Simulation summary

Crystal & Symmetry & Case & Method & Remark & Result \\
\hline
tin(II) oxide & Pmn21 & two-dimensional crystal, 1-layer & rev-vdW-DF2 & - & hole mass (harmonic mean over directions) 0.991 m_e \\
ordered Ca3Sn0.5Ge0.5O & Fm-3m & - & DFT-PBE & - & energy of mixing from Ca3SnO and Ca3GeO in the Pm-3m structure 3.765 meV/atom \\
α-cristobalite-like carbon dioxide(100) slab & - & thickness t = 4.1 Å & HSE06@PBE & - & ionization energy 9.5 eV \\
carborundum(100) slab & Pmma & thickness t = 4.5 Å & DFT-r2SCAN & - & mean distance to the nearest neighbour 1.742 Å; distance between the film's outermost nuclei 3.194 Å; shortest distance between two atoms 1.506 Å \\
Sn2PtS3Se3 & Cm & sheet, 2 layers & HSE06@PBE & doubtful & ionization energy 6.1 eV \\
sodium bismuth disulfide & Fdd2 & - & DFT-PBEsol & - & formation energy -0.8 eV per atom \\
sodium lanthanum oxide(001) slab & I41/amd & thickness t = 5.7 Å & DFT-PBEsol & - & ionization energy 3.3 eV \\
MnZnO2 & P1 & neutral Zn vacancy (site 2 of 2), 32-atom cell & DFT-HSE06 & - & calculated widest gap near the Fermi level 0.937 eV; calculated gap between filled and empty levels 0.496 eV; net spin moment of the cell 2 μB; largest spin moment on one atom 4.001 μB \\
ordered In0.5Ga0.5N & P-4m2 & germanium incorporated on the gallium sublattice, (001)-oriented, in-plane biaxial strain of -2%, 1 of 8 sites doped & PET-OMat-S (machine-learned potential) & - & substitution energy 0.6 eV \\
ordered Sb2S1.5Te1.5 & - & tin incorporated on the antimony sublattice (site 2 of 2) in a sheet, 1 in every 8 substituted & DFT-PBE & - & lattice constant a 4.131 Å; lattice constant b 7.131 Å; height between the outermost atoms 7.215 Å; mean distance from the doped site to its 6 nearest neighbours 2.930 Å; change in area per atom 0.553 % \\
2H-stannic sulfide & - & two-dimensional crystal, N = 2 layers & DFT (LDA) & - & cleavage energy 0.2 J/m² \\
lanthanum oxide iodide & P4/nmm & two-dimensional crystal, 1-layer & vdW-DF-cx & - & ionization energy 6.6 eV \\
ordered Ge1.5Si1.5N4 & P-6 & cerium incorporated on the silicon sublattice, 1 in every 6 substituted & DFT-PBE & doubtful & substitution energy 1.8 eV \\
CoPt & C2/m & - & DFT-PBEsol & - & shortest distance between two atoms 2.536 Å \\
Hf3TiCN3 & R3m & - & PET-OMAD-S (machine-learned potential) & - & elastic constant C44 190.7 GPa \\
InAl2As3 & P3m1 & - & DFT-PBEsol & - & volume 25 Å³ per atom \\